First-principles data

When a (110) slab of Zr4TaAl3 (space group I4/mcm, #140) is calculated with PBEsol, the work function Φ is 4.13 eV. When the (112) surface of CaMgPb (space group Pnma) is calculated with r2SCAN+rVV10, the work function Φ is 3.66 eV. When the (111) surface of NbRhSi (space group Pnma) is calculated with r2SCAN+rVV10, the work function Φ is 4.53 eV. When a (114) slab of Mg3Ag7In2 (space group I4/mmm, #139) is calculated with r²SCAN, the work function Φ is 4.05 eV. We ran r²SCAN on the (001) surface of Nd5Ir2Pb (space group I4/mcm) and found that its work function Φ is 3.77 eV. We ran r2SCAN+rVV10 on a (113) slab of ZrCoGa5 (space group P4/mmm, #123) (ISPIN = 1) and found that its work function Φ is 4.39 eV. When the (10-12) surface of Rh3BSb (space group P63/m) is calculated with r²SCAN, the work function Φ is 4.61 eV. We ran r²SCAN on a (112) slab of Pd5Ag2Bi (space group I4/mmm, #139) and found that its work function Φ is 4.46 eV. When a (001) slab of HfTi3N (space group C2/m, #12) is calculated with r²SCAN, the work function Φ is 3.94 eV. We ran r²SCAN on a (10-10) slab of Tc3Pd (space group P63/mmc, #194) and found that its work function Φ is 4.67 eV. When a (10-11) slab of LiMgPt2Al2 (space group P-3m1, #164) is calculated with r²SCAN, the work function Φ is 3.68 eV. When a (201) slab of eta2-CuAl is calculated with PBEsol, the work function Φ is 4.34 eV. When a (1-21) slab of La13Ga2 (space group P-1, #2) is calculated with r²SCAN, the work function Φ is 3.07 eV. When a (001) slab of HfB (space group Cmcm, #63) is calculated with r²SCAN, the work function Φ is 3.25 eV. When the (100) surface of La3Rh7As4 (space group C2/m) is calculated with r²SCAN, the work function Φ is 3.55 eV. We ran r²SCAN on a (001) slab of Mn2As (space group P4/nmm, #129) and found that its work function Φ is 3.63 eV. We ran r²SCAN on the (10-10) surface of Ti4SiN2 (space group P63/mmc) and found that its work function Φ is 3.84 eV. When a (131) slab of Sc5HfN6 (space group C2/m, #12) is calculated with r²SCAN, the work function Φ is 2.37 eV. When the (201) surface of Sc3ZrN4 (space group Cmmm) is calculated with r²SCAN, the work function Φ is 2.26 eV. When a (110) slab of TiTaN (space group P2/m, #10) is calculated with r²SCAN, the work function Φ is 3.39 eV. When a (101) slab of LaAuSb2 (space group P4/nmm, #129) is calculated with r2SCAN+rVV10, the work function Φ is 4.29 eV. We ran r2SCAN+D4 on a (001) slab of Zr2GeAsTe2 (space group P-4m2, #115) and found that its work function Φ is 4.56 eV. When a (011) slab of AgPTe (space group Pnma, #62) is calculated with r²SCAN, the work function Φ is 5.21 eV. We ran r²SCAN on a (111) slab of Ni14ZnSi (space group I4/mmm, #139) and found that its work function Φ is 4.90 eV. When a (112) slab of NiZnGa (space group P42/mmc, #131) (ISPIN = 1) is calculated with r²SCAN, the work function Φ is 4.63 eV. When the (001) surface of Ba2ReN3 (space group Cmce) is calculated with r²SCAN, the work function Φ is 2.74 eV. When the (100) surface of Nb3Ge2 (space group P4/mbm) is calculated with r²SCAN, the work function Φ is 3.88 eV. We ran r²SCAN on the (101) surface of Ni2Ge (space group Pnma) (no spin) and found that its work function Φ is 4.84 eV. We ran r2SCAN+rVV10 on a (010) slab of NpTe3 (space group Cmcm, #63) and found that its work function Φ is 5.04 eV. We ran r²SCAN on a (110) slab of Fe5Al3B2 (space group P4/mbm, #127) and found that its work function Φ is 3.98 eV. When a (110) slab of Sc3TlB (space group Pm-3m, #221) is calculated with r²SCAN, the work function Φ is 2.90 eV. When the (11-20) surface of Mn2Ru3Ga4 (space group P-3m1) is calculated with r²SCAN, the work function Φ is 4.65 eV.